Simulation summary

crystal & space group & functional & result \\
\hline
Hf3PtCu2Zn3 & P-62m & r2SCAN meta-GGA & mean interband ε2 from 800 to 2500 nm 32 \\
Sc$_{2}$PdSn & P2$_{1}$/m, monoclinic & r2SCAN meta-GGA & states at the Fermi level per eV per atom of its element (Sc 3d) 0.40; states at the Fermi level per eV per atom of its element (Pd 4d) 0.086; states at the Fermi level per eV per atom of its element (Sn 5s) 0.008; states at the Fermi level per eV per atom of its element (Sn 5p) 0.087 \\
Ni$_{14}$RhAu & Amm2, orthorhombic & r2SCAN meta-GGA & states at the Fermi level 0.95 per eV per atom \\
Rb$_{4}$PtO$_{2}$ & R$\bar{3}$m, rhombohedral & r2SCAN+rVV10 shifted to the HSE06 gap & refractive index at long wavelengths 2.05; electronic permittivity 4.21; refractive index at 589 nm 2.23; birefringence at long wavelengths 0.068; birefringence at 589 nm 0.106; onset of direct absorption at 1 per μm 2.39 eV \\
MnB2O4 & P21/c & r2SCAN+U shifted to the HSE06 gap & onset of direct absorption at 1 per μm 6.28 eV; computed onset above band gap 0.24 eV; onset of direct absorption at 10 per μm 7.26 eV; direct absorption at 589 nm 0.00 per μm; efficiency of an ideal solar cell 0.5 μm thick by direct absorption 0.0 % \\
Cs$_{2}$NaNiF$_{6}$ & C2/m, monoclinic & r2SCAN+U shifted to the HSE06 gap & onset of direct absorption at 1 per μm 4.04 eV; computed onset above band gap 1.18 eV; onset of direct absorption at 10 per μm 5.29 eV; direct absorption at 589 nm 0.00 per μm; efficiency of an ideal solar cell 0.5 μm thick by direct absorption 0.5 % \\
Ba3ZnGa & Cmcm & r2SCAN+rVV10 & shear modulus 11.8 GPa; Young's modulus 28.8 GPa; Poisson ratio 0.22; density 4.70 g/cm³; hydrostatic bulk modulus 16.9 GPa; universal anisotropy index 0.55 \\
VMo$_{5}$Al$_{2}$ & P$\bar{4}$m2, tetragonal & r2SCAN meta-GGA & energy of formation -0.3 eV per atom \\
Ag3SnTe4 & I-42m & r2SCAN+rVV10 & interband ε2 (3 eV) 5.4; interband ε2 (5 eV) 8.3 \\
ScTiCo$_{4}$ & F$\bar{4}$3m, cubic & r2SCAN meta-GGA & unscreened plasma energy of free electrons 3.71 eV; lowest plasmon 9.83 eV; plasmonic quality −ε1/ε2 at 633 nm 0.21; sunlight absorbed by an opaque piece 36 %; daylight through a 10 nm film 18 %; mean interband ε2 from 800 to 2500 nm 54 \\
AgMnTe$_{3}$ & R$\bar{3}$, rhombohedral & r2SCAN+rVV10 & energy of formation -0.2 eV per atom \\
Na$_{2}$SiO$_{3}$ & Cmc2$_{1}$, orthorhombic & r2SCAN meta-GGA & hole mass (along c) 3.9 m_e; hole mass (along b) 4.1 m_e; hole mass (along a) 5.4 m_e \\